DFT results

## MoVSr4O8 in C2/m
HSE06 results
calculated bandgap energy: 1.80 eV

## PaLiCsCl6 in P-31c
r2SCAN+rVV10 results
magnetic moment: 0.11 μ_B/atom

## VNb2Ra3O9 in P-3m1
r2SCAN+U results
nearest-neighbour bond length d(Nb–O): 1.94 Å
nearest-neighbour bond length d(V–O): 2.16 Å
nearest-neighbour bond length d(Ra–O): 2.92 Å

## C7H5FO2 in P21/c
r2SCAN+rVV10 results
avg. Bader vol. (C): 9.5 Å3
avg. Bader vol. (H): 5.2 Å3
avg. Bader vol. (O): 16.5 Å3
avg. Bader vol. (F): 15.6 Å3

## C30H16Cl2CuN4O4 in P-1
r2SCAN+rVV10 results
effective electron mass in the b direction: 2.1 m₀

## Ru2YB2 in Fddd
r2SCAN results
calculated bandgap energy: 0.00 eV

## Ta4HfB6 in Cmmm
r2SCAN results
density of states at the Fermi level: 0.15 per eV per atom

## InAu2Sr3 in P4/mmm
r2SCAN results
gold 5d occupation number per atom: 9.9
band center ε_5d − E_F of occupied Au states: -4.50 eV
indium 5s occupation number per atom: 1.6
band center ε_5s − E_F of occupied In states: -5.03 eV
indium 5p occupation number per atom: 2.8
band center ε_5p − E_F of occupied In states: -1.07 eV

## Pd2FeSe6 in C2/m
r2SCAN+rVV10 results
density of states at the Fermi level: 0.27 per eV per atom

## Ag5Sb in Cmmm
r2SCAN results
lightness (L*): 83
colour parameter a*: -1
b* value: 4
colour coordinate C* (CIELAB): 4

## AuPd4La in F-43m
r2SCAN results
lanthanum 5d occupation number per atom: 2.1
band center ε_5d − E_F of occupied La states: -2.46 eV
lanthanum 4f occupation number per atom: 0.2
band center ε_4f − E_F of occupied La states: -2.15 eV
palladium 4d occupation number per atom: 9.3
band center ε_4d − E_F of occupied Pd states: -2.46 eV

## SnIr2RhMg2Y3 in Amm2
r2SCAN results
modulus of rigidity: 35.8 GPa
Young modulus: 96.1 GPa
lateral contraction ratio ν: 0.34
ρ: 8.19 g cm⁻³
K: 102 GPa
universal anisotropy index A^U: 0.43